[r²SCAN+rVV10] trigonal Ag2Te (silver(I) telluride) (P-3m1, trigonal): layer thickness d (between outermost atomic centres) = 4.51 Å, layer strain upon isolation from the bulk = -0.2 %, center-to-center distance between adjacent layers in the bulk = 7.40 Å, closest atomic contact between neighboring layers = 3.97 Å
[r²SCAN+rVV10] orthorhombic InF (indium(I) fluoride) (Pbcm, orthorhombic): layer thickness d (between outermost atomic centres) = 3.17 Å, center-to-center distance between adjacent layers in the bulk = 5.93 Å, closest atomic contact between neighboring layers = 3.62 Å
[r²SCAN+rVV10] monoclinic FeSe6Ta2 (C2/m, monoclinic): layer thickness d (between outermost atomic centres) = 3.86 Å, center-to-center distance between adjacent layers in the bulk = 6.32 Å, closest atomic contact between neighboring layers = 3.55 Å
[r²SCAN+rVV10] RuBrCl5 (C2/c): layer thickness d (between outermost atomic centres) = 4.07 Å, center-to-center distance between adjacent layers in the bulk = 5.30 Å, closest atomic contact between neighboring layers = 3.27 Å
[r²SCAN+rVV10] monoclinic Ca6CuN (C2/m, monoclinic): layer thickness d (between outermost atomic centres) = 3.40 Å, center-to-center distance between adjacent layers in the bulk = 5.69 Å, closest atomic contact between neighboring layers = 3.98 Å
[r²SCAN+rVV10] MoS2 (P-3m1): layer thickness d (between outermost atomic centres) = 3.13 Å, layer strain upon isolation from the bulk = -0.7 %, center-to-center distance between adjacent layers in the bulk = 5.97 Å, closest atomic contact between neighboring layers = 3.43 Å
[r²SCAN+rVV10] La4P2Te (R-3m): layer thickness d (between outermost atomic centres) = 10.78 Å, layer strain upon isolation from the bulk = -0.7 %, center-to-center distance between adjacent layers in the bulk = 14.10 Å, closest atomic contact between neighboring layers = 4.10 Å
[r²SCAN+rVV10] orthorhombic CoMnTe (Cmcm, orthorhombic): layer thickness d (between outermost atomic centres) = 5.64 Å, center-to-center distance between adjacent layers in the bulk = 8.63 Å, closest atomic contact between neighboring layers = 3.99 Å
[r²SCAN+rVV10] monoclinic NiPd3Se8 (C2/m, monoclinic): layer thickness d (between outermost atomic centres) = 2.72 Å, center-to-center distance between adjacent layers in the bulk = 4.91 Å, closest atomic contact between neighboring layers = 3.13 Å
[r²SCAN+rVV10] hexagonal InSe (indium(II) selenide) (P6_3/mmc, hexagonal): layer thickness d (between outermost atomic centres) = 5.34 Å, layer strain upon isolation from the bulk = -0.2 %, center-to-center distance between adjacent layers in the bulk = 8.46 Å, closest atomic contact between neighboring layers = 3.90 Å
[r²SCAN+rVV10] orthorhombic ScOBr (scandium oxide bromide) (Pmmn, orthorhombic): layer thickness d (between outermost atomic centres) = 5.79 Å, layer strain upon isolation from the bulk = 0.0 %, center-to-center distance between adjacent layers in the bulk = 8.66 Å, closest atomic contact between neighboring layers = 3.90 Å
[r²SCAN+rVV10] monoclinic C7H5CuN4S (P2_1/c, monoclinic): layer thickness d (between outermost atomic centres) = 16.55 Å, center-to-center distance between adjacent layers in the bulk = 17.02 Å, closest atomic contact between neighboring layers = 2.36 Å
[r²SCAN+rVV10] monoclinic F6InRh (C2/m, monoclinic): layer thickness d (between outermost atomic centres) = 2.57 Å, center-to-center distance between adjacent layers in the bulk = 4.04 Å, closest atomic contact between neighboring layers = 2.77 Å
[r²SCAN+rVV10] monoclinic CH3KO4S (P2_1/c, monoclinic): layer thickness d (between outermost atomic centres) = 9.30 Å, layer strain upon isolation from the bulk = -0.2 %, center-to-center distance between adjacent layers in the bulk = 9.01 Å, closest atomic contact between neighboring layers = 2.22 Å
[r²SCAN+rVV10] rhombohedral As3La4 (R-3m, rhombohedral): layer thickness d (between outermost atomic centres) = 10.46 Å, center-to-center distance between adjacent layers in the bulk = 13.89 Å, closest atomic contact between neighboring layers = 4.24 Å
[r²SCAN+rVV10] monoclinic As2Se3 (arsenic(III) selenide) (P2_1/m, monoclinic): layer thickness d (between outermost atomic centres) = 6.83 Å, center-to-center distance between adjacent layers in the bulk = 9.65 Å, closest atomic contact between neighboring layers = 3.69 Å
[r²SCAN+rVV10] monoclinic As4S3Se2 (C2/c, monoclinic): layer thickness d (between outermost atomic centres) = 3.28 Å, center-to-center distance between adjacent layers in the bulk = 5.58 Å, closest atomic contact between neighboring layers = 3.30 Å
[r²SCAN+rVV10] monoclinic As2S3 (diarsenic trisulfide) (P2_1/c, monoclinic): layer thickness d (between outermost atomic centres) = 2.55 Å, center-to-center distance between adjacent layers in the bulk = 4.82 Å, closest atomic contact between neighboring layers = 3.28 Å
[r²SCAN+rVV10] C6H5AgN2O2S (P21/c): layer thickness d (between outermost atomic centres) = 10.24 Å, center-to-center distance between adjacent layers in the bulk = 9.74 Å, closest atomic contact between neighboring layers = 2.29 Å
[r²SCAN+rVV10] rhombohedral AlS (aluminium monosulfide) (R-3m, rhombohedral): layer thickness d (between outermost atomic centres) = 4.68 Å, layer strain upon isolation from the bulk = 0.0 %, center-to-center distance between adjacent layers in the bulk = 7.92 Å, closest atomic contact between neighboring layers = 3.85 Å
[r²SCAN+rVV10] CrZrSe4 (P2/m): layer thickness d (between outermost atomic centres) = 3.23 Å, center-to-center distance between adjacent layers in the bulk = 5.96 Å, closest atomic contact between neighboring layers = 3.50 Å
[r²SCAN+rVV10] monoclinic Nb2PdS4Se2 (C2/m, monoclinic): layer thickness d (between outermost atomic centres) = 3.98 Å, center-to-center distance between adjacent layers in the bulk = 6.08 Å, closest atomic contact between neighboring layers = 3.46 Å
[r²SCAN+rVV10] Ba4AsO (Cm): layer thickness d (between outermost atomic centres) = 6.70 Å, center-to-center distance between adjacent layers in the bulk = 8.96 Å, closest atomic contact between neighboring layers = 4.53 Å
[r²SCAN+rVV10] monoclinic Br2CdO2Pb2 (C2/m, monoclinic): layer thickness d (between outermost atomic centres) = 4.06 Å, center-to-center distance between adjacent layers in the bulk = 6.66 Å, closest atomic contact between neighboring layers = 3.68 Å
[r²SCAN+rVV10] orthorhombic Ca(ClO2)2 (calcium chlorite) (Ccce, orthorhombic): layer thickness d (between outermost atomic centres) = 4.22 Å, center-to-center distance between adjacent layers in the bulk = 6.06 Å, closest atomic contact between neighboring layers = 3.38 Å
[r²SCAN+rVV10] orthorhombic GeScSe3 (Cmc2_1, orthorhombic): layer thickness d (between outermost atomic centres) = 6.39 Å, center-to-center distance between adjacent layers in the bulk = 9.46 Å, closest atomic contact between neighboring layers = 3.72 Å
[r²SCAN+rVV10] monoclinic CrMo2Te6 (C2/m, monoclinic): layer thickness d (between outermost atomic centres) = 4.09 Å, center-to-center distance between adjacent layers in the bulk = 6.49 Å, closest atomic contact between neighboring layers = 3.74 Å
[r²SCAN+rVV10] monoclinic Cu(OH)F (copper hydroxide fluoride) (P2_1/c, monoclinic): layer thickness d (between outermost atomic centres) = 3.60 Å, center-to-center distance between adjacent layers in the bulk = 4.62 Å, closest atomic contact between neighboring layers = 1.57 Å
[r²SCAN+rVV10] rhombohedral GaRuSr2 (R3m, rhombohedral): layer thickness d (between outermost atomic centres) = 4.04 Å, center-to-center distance between adjacent layers in the bulk = 8.18 Å, closest atomic contact between neighboring layers = 4.67 Å
[r²SCAN+rVV10] monoclinic GeO6Pd2 (C2/m, monoclinic): layer thickness d (between outermost atomic centres) = 1.99 Å, layer strain upon isolation from the bulk = -0.3 %, center-to-center distance between adjacent layers in the bulk = 4.35 Å, closest atomic contact between neighboring layers = 2.91 Å
[r²SCAN+rVV10] trigonal Cl6HfSn (P-31c, trigonal): layer thickness d (between outermost atomic centres) = 2.84 Å, layer strain upon isolation from the bulk = 0.0 %, center-to-center distance between adjacent layers in the bulk = 5.72 Å, closest atomic contact between neighboring layers = 3.56 Å
[r²SCAN+rVV10] orthorhombic Ga2Te5 (digallium pentatelluride) (Cmc2_1, orthorhombic): layer thickness d (between outermost atomic centres) = 4.08 Å, center-to-center distance between adjacent layers in the bulk = 6.78 Å, closest atomic contact between neighboring layers = 3.77 Å